SevenNet-l3i5 (machine-learned potential) gives the (101) facet of Cs₂TeI₄ [I4/mmm, tetragonal] (d_slab = 19.3 Å) a specific surface energy of 0.03 J/m2.

optB88-vdW gives the (311) facet of PtAg₃ [Pm3̄m, cubic] (d_slab = 4.8 Å) (remark: doubtful: it includes the strain energy of another functional's geometry) a specific surface energy of 1.39 J/m2.

HSE06 gives the (11-20) surface of CoPtNiSi3 [R3m] (5.6 Å film) (remark: doubtful: it includes the strain energy of another functional's geometry) a specific surface energy of 1.69 J/m2.

r²SCAN+SOC gives the (010) facet of CaPtGa₂ [Cmcm, orthorhombic] (d_slab = 5.0 Å) a specific surface energy of 0.97 J/m2.

MACE-MPA-0 (machine-learned potential) gives the (112̄0) facet of ScTaN₂ [P6₃/mmc, hexagonal] (d_slab = 6.1 Å) a specific surface energy of 2.38 J/m2.

PBEsol gives the (110) facet of YZrZn₂ [P4/mmm, tetragonal] (d_slab = 9.6 Å) a specific surface energy of 1.36 J/m2.

PBEsol predicts that the (010) facet of Hf₃TiIn [Cmcm, orthorhombic] (d_slab = 11.3 Å) has a specific surface energy of 1.53 J/m2.

r2SCAN gives the (100) facet of MgNiSn₂ [Cmmm, orthorhombic] (d_slab = 6.9 Å) a specific surface energy of 0.85 J/m2.